Computed values

crystal & space group & method & bulk modulus K [GPa] \\
\hline
Ba2AuO4 & I4/mmm & GGA-PBEsol & 110 \\
Ta2Ni3Ir & R-3m, #166 & GGA-PBEsol & 271 \\
Li2TaNbO6 & R3, #146 & GGA-PBEsol & 124 \\
PbTa2O6 & P4/mmm & SOGGA & 218 \\
NiAu4Li & P4/mmm, #123 & GGA-PBEsol & 119 \\
Na2InScS4 & P-3m1, #164 & HSE & 54 \\
CdHg4Se5 & Imm2 & PET-OMat-S (machine-learned potential) & 41 \\
BeCd3Se2Te2 & C2, #5 & r²SCAN & 50 \\
Ti4MoAl3 & I4/mmm & GGA-PBEsol & 137 \\
Zr2S2SeTe & P3m1, #156 & HSE06+D3(BJ) & 40 \\
Sr2CaPbTe4 & P2/m, #10 & HSE & 37 \\
In2SSe2 & R-3m & LDA & 43 \\